Simulation summary

Hf3TaV2 (P4mm)
functional: rVV10
remark: doubtful: it includes the strain energy of another functional's geometry
mixing energy relative to Ta₂V and Hf₂V in the P4/nmm structure: 50.28 meV per atom